First-principles data

ScSiSe3 (space group R-3) / rVV10 / Hill shear modulus: 19.01 GPa / Young's modulus E in the Hill approximation: 47.87 GPa / C11: 98.26 GPa / C12: 24.97 GPa / C13: 12.56 GPa
Al3AuLa2Zn4 (space group P-4m2, No. 115), cadmium atom occupying an aluminum lattice site (5-fold site), substitution level 1/12 / DFT (r2SCAN) / cell parameter a: 4.373 Å / cell parameter along the c axis: 10.59 Å / average distance from the impurity site to the 5 nearest atoms: 2.661 Å / lattice volume change on a per-atom basis: 0.902 %
Te(1 1 1) surface (space group Pm-3m, No. 221), 9.1 Å thick film / DFT-LDA / calculated bandgap energy: 0.00 eV [lab value: bulk Te (trigonal): band gap 0.32 eV (low (cryogenic) temperature)]
Hg2SeTe5Zn4 (space group Cm, No. 8), neutral zinc vacancy (site 3 of 4), 36-atom host supercell / DFT (r2SCAN) / mean outward relaxation of the nearest neighbours around the defect: -0.133 Å / largest displacement magnitude among host-lattice atoms: 0.172 Å